DFT results

1. near-interface N_O after H addition in a stack of amorphous Al$_2$O$_3$ on (001)-oriented bixbyite In$_2$O$_3$, 2.5 Å inside the bixbyite In$_2$O$_3$ layer, measured from interface 1: HSE (remark: one site in one model; a metastable level; the passivant doesn't stay bonded at the defect; its depth differs with its charge; this method missed its lab check) position of the +2/+1 defect level above the bixbyite In$_2$O$_3$ valence band maximum 0.54 eV